First-principles data

1. O-adsorbed monolayer MoS₂ at a coverage of 5.7 O nm⁻², 1.40 nm² cell: r2SCAN+rVV10 (remark: a rebuilt layer, which a real surface needn't reach) vacuum level shift relative to the unmodified surface, referenced to the electrostatic potential deep in the slab 1.75 eV
2. gaseous Cu(acac)(NCMe)⁺, doublet, cation of: (acetonitrile)(acetylacetonato)copper: ωB97X-D3(BJ) shortest center-to-ligand Cu-O distance 1.805 Å, longest Cu–O distance from the central atom to a ligand 1.861 Å, distance between the copper and nitrogen atoms 1.929 Å, smallest ∠(N–Cu–O) 105 °, widest angle at copper between Cu–N and Cu–O bonds 156 °, angle between two Cu–O bonds 99 °
3. (110)-oriented SrTiO₃/SrHfO₃ perovskite superlattice, 1 and 1 cation planes in turn, stress-free, space group P21, pseudocubic axes a ≤ b, single domain at 0 K and fixed strain: r2SCAN+rVV10 with PBEsol's Born charges and ε∞ (remark: this method missed its lab check; the cell is polar, so this may be a frozen ferroelectric's response; omits the quantum motion that keeps real SrTiO3 non-polar) k value normal to the layers between fields of ±1 MV/cm 50.6, induced polarization P_ind (1 MV/cm, E ⊥ layers) 4.39 μC/cm2, stored energy density ∫E dP from 0 to 1 MV/cm normal to the layers 2.19 J/cm³
4. GaN, P-for-N substitution (P_N), neutral, 1e20 defects/cm³, 300 K, relaxation-time approximation: PBEsol (partly with r2SCAN force constants) + T-matrix and Boltzmann transport (remark: the same calculation in r2SCAN missed its lab check) upper cutoff frequency for 50% of the cumulative phonon thermal conductivity 2.4 THz, cutoff phonon mean free path for 50% accumulation of κ_lat 660 nm
5. gas-phase dissociation Mo(NtBu)2Cl2 → Mo(NtBu)2Cl + Cl: B2GP-PLYP-D3(BJ)//ωB97X-D3(BJ) (remark: not checked against measurements; spin-contaminated) D_0 4.57 eV
6. Sc vacancy on Al/Sc-terminated C15 Al2Sc(110), ideal cut, lowest-energy termination: PBEsol (remark: not checked against measurements; this ideal face wouldn't be stable in equilibrium) effective formation energy with chemical potentials set by the stoichiometric bulk crystal at 300 °C 0.55 eV
7. CF₃CHO* on Ir(111): r2SCAN+rVV10//rev-vdW-DF2 (remark: the same calculation in rev-vdW-DF2 missed its lab check on binding energies) harmonic free energy of adsorption at 10 Pa and 200 °C -0.07 eV, harmonic free energy of adsorption at 10 Pa and 300 °C 0.22 eV, harmonic free energy of adsorption at 10 Pa and 400 °C 0.50 eV
8. gaseous SiMeCl, name: chloro(methyl)silicon: r2SCAN-D4//ωB97X-D3(BJ) (remark: not checked against measurements) vertical IP 8.71 eV, adiabatic IP 8.29 eV, VEA 0.84 eV, first VDE of the corresponding monoanion 1.17 eV